We ran HSE06 on B$_{2}$PSb (No. 122) and found that its bulk modulus B$_{0}$ is 140 GPa.
When MnCoGa (No. 107) is calculated with PET-OMat-S (machine-learned potential), the bulk modulus B$_{0}$ is 132 GPa.
We ran PET-OMat-S+D3(BJ) (machine-learned potential) on C8H5ClAs4 (P-1) (remark: doubtful: it relaxed to a cell whose proportions differ from the given one's by over 8%) and found that its bulk modulus B$_{0}$ is 13 GPa.
When Y$_{2}$BiO$_{2}$ (No. 139) is calculated with MACE-MPA-0 (machine-learned potential), the bulk modulus B$_{0}$ is 67 GPa.
We ran HSE12s on Nb$_{3}$Ru$_{4}$In (No. 166) and found that its bulk modulus B$_{0}$ is 253 GPa.
When NiCu$_{6}$ (No. 148) is calculated with HSE06, the bulk modulus B$_{0}$ is 139 GPa.
When CZGeSe (Cu$_{2}$ZnGeSe$_{4}$) (No. 39) is calculated with PET-MAD-S 1.6 (machine-learned potential), the bulk modulus B$_{0}$ is 62 GPa.
When AlScGe$_{2}$O$_{7}$ (No. 5) is calculated with MACE-MPA-0+D3(BJ) (machine-learned potential), the bulk modulus B$_{0}$ is 155 GPa.